ordered InGa₀.₅Al₀.₅O₃ [P6̄m2] was studied in r2SCAN+rVV10, where its magnetic moment per atom equals 0.0 Bohr magnetons per atom.

Within r²SCAN, ScGa3O6 [R3] is found to have a volume per atom of 10 Å³ per atom.

LaTi₆Rh₄ [P4/nmm] was studied in r²SCAN, where its magnetic moment per atom equals 0.0 Bohr magnetons per atom.

Within r²SCAN, a (112)-oriented Rh₂HfSn surface [I4/mmm] is found to have a molecular CH₄ adsorption energy (DFT, r2SCAN) of -0.21 eV and a r2SCAN energy of CH₄ fragments coadsorbed on neighboring sites of -0.02 eV.

CdSb₂O₆ [P2₁2₁2] was studied in r2SCAN+rVV10, where its ΔHf equals -1.4 eV atom⁻¹.

Within r²SCAN, CaHfO₃ [Cmcm] is found to have a ΔHf of -3.6 eV atom⁻¹. As measured, CaHfO3 (Pnma) has a formation enthalpy of -433 kcal/mol, or -3.755 eV/atom (298 K).

LaCoNi₂ [R3̄m] was studied in r²SCAN, where its magnetic moment per atom equals 0.4 Bohr magnetons per atom.

Within r²SCAN, the (103) surface of BaPtSi3 [I4mm] is found to have an E_surf of 0.9 J m⁻².

TbPtAl₂ [Cmcm] was studied in r²SCAN, where its volume per atom equals 19 Å³ per atom.

the Au Σ5(310) grain boundary co-doped with Hf and O was studied in PBE, where its GB energy equals -1.72 J m⁻², its work of separation (WoS) equals 1.24 J m⁻² and its grain boundary excess length equals 1.51 Å.

Ca₂Ag₃TaO₆ [C2/m] was studied in HSE, where its calculated band gap equals 3.2 eV.

Within GGA-PBEsol, the (111) diamond surface with 2/3 ML F and 1/3 ML H coverage at a strain of −2% is found to have a surface grafting energy of 0.709 eV per site.